[r2SCAN+rVV10] amorphous Nb17Al11Te72 oxide (remark: a learned potential made the glass): volumetric mass density = 5.067 g/cm3, elastic modulus (E) = 50.7 GPa, average number of nearest neighbors per cation = 4.32, mean bond length = 1.934 Å, formation energy relative to the pure elements = -1.63 eV/atom
[r2SCAN] amorphous Zr64Cu36 (remark: a learned potential made the glass): volumetric mass density = 7.092 g/cm3, average coordination number = 12.2, mean bond length = 2.993 Å, formation energy relative to the pure elements = -0.0116 eV/atom
[r2SCAN+rVV10] amorphous Al45Hf37Si18 oxide (remark: a learned potential made the glass): volumetric mass density = 5.598 g/cm3, elastic modulus (E) = 124 GPa, average number of nearest neighbors per cation = 5.14, mean bond length = 1.922 Å, formation energy relative to the pure elements = -3.34 eV/atom
[r2SCAN+rVV10] melt-quenched amorphous titanium tantalum germanium oxide (Ta/(Ti+Ta+Ge) = 0.08, Ge/(Ti+Ta+Ge) = 0.05) (remark: a learned potential made the glass): volumetric mass density = 4.419 g/cm3, elastic modulus (E) = 119 GPa, average number of nearest neighbors per cation = 5.69, mean bond length = 1.941 Å, formation energy relative to the pure elements = -3.19 eV/atom
[r2SCAN+rVV10] melt-quenched amorphous Zn-Ga-In-O (cation ratio Zn:Ga:In = 39:33:28) (remark: a learned potential made the glass): volumetric mass density = 5.823 g/cm3, elastic modulus (E) = 99.3 GPa, average number of nearest neighbors per cation = 4.65, mean bond length = 2.008 Å, formation energy relative to the pure elements = -1.78 eV/atom
[r2SCAN+rVV10] amorphous Si93Al7 oxynitride with 51% N (remark: a learned potential made the glass): volumetric mass density = 2.607 g/cm3, elastic modulus (E) = 143 GPa, average number of nearest neighbors per cation = 3.97, mean bond length = 1.703 Å, formation energy relative to the pure elements = -1.89 eV/atom
[r2SCAN+rVV10] amorphous Ti61Zr31Ta8 oxide (remark: a learned potential made the glass): volumetric mass density = 4.884 g/cm3, elastic modulus (E) = 131 GPa, average number of nearest neighbors per cation = 6.02, mean bond length = 2.011 Å, formation energy relative to the pure elements = -3.39 eV/atom
[r2SCAN+rVV10] melt-quenched amorphous Hf-Si-Zr-O (cation ratio Hf:Si:Zr = 78:17:5) (remark: a learned potential made the glass): volumetric mass density = 8.041 g/cm3, elastic modulus (E) = 130 GPa, average number of nearest neighbors per cation = 5.96, mean bond length = 2.055 Å, formation energy relative to the pure elements = -3.58 eV/atom
[r2SCAN] a-Fe–Zr–B (66 at.% Fe, 18 at.% Zr and 16 at.% B) (remark: a learned potential made the glass): volumetric mass density = 7.161 g/cm3, average coordination number = 12.0, mean bond length = 2.610 Å, formation energy relative to the pure elements = -0.0154 eV/atom
[r2SCAN+rVV10] amorphous Ge68Ti32 oxide (remark: a learned potential made the glass): volumetric mass density = 3.752 g/cm3, elastic modulus (E) = 59.0 GPa, average number of nearest neighbors per cation = 4.36, mean bond length = 1.789 Å, formation energy relative to the pure elements = -2.20 eV/atom
[r2SCAN+rVV10] melt-quenched amorphous Ge–Sb–Te (24 at.% Ge, 41 at.% Sb and 35 at.% Te) (remark: a learned potential made the glass): volumetric mass density = 5.869 g/cm3, elastic modulus (E) = 31.1 GPa, average coordination number = 3.03, mean bond length = 2.783 Å, formation energy relative to the pure elements = 0.0767 eV/atom
[r2SCAN+rVV10] amorphous Sn61Mg18Zn14Hf7 oxide (remark: a learned potential made the glass): volumetric mass density = 6.365 g/cm3, elastic modulus (E) = 128 GPa, average number of nearest neighbors per cation = 5.58, mean bond length = 2.062 Å, formation energy relative to the pure elements = -2.05 eV/atom
[r2SCAN+rVV10] melt-quenched amorphous Ga–Sb–Te (19 at.% Ga, 28 at.% Sb and 53 at.% Te) (remark: a learned potential made the glass): volumetric mass density = 5.632 g/cm3, elastic modulus (E) = 24.9 GPa, average coordination number = 2.97, mean bond length = 2.781 Å, formation energy relative to the pure elements = -0.125 eV/atom
[r2SCAN+rVV10] amorphous Si78Al22 oxynitride with 43% N (remark: a learned potential made the glass): volumetric mass density = 2.838 g/cm3, elastic modulus (E) = 158 GPa, average number of nearest neighbors per cation = 4.09, mean bond length = 1.725 Å, formation energy relative to the pure elements = -2.10 eV/atom
[r2SCAN] a-Mo–Ti–Nb (72 at.% Mo, 16 at.% Ti and 12 at.% Nb) (remark: a learned potential made the glass): volumetric mass density = 8.853 g/cm3, average coordination number = 13.0, mean bond length = 2.909 Å, formation energy relative to the pure elements = 0.224 eV/atom
[r2SCAN+rVV10] melt-quenched amorphous Ga–As–S (18 at.% Ga, 22 at.% As and 60 at.% S) (remark: a learned potential made the glass): volumetric mass density = 3.188 g/cm3, elastic modulus (E) = 23.7 GPa, average coordination number = 2.73, mean bond length = 2.283 Å, formation energy relative to the pure elements = -0.324 eV/atom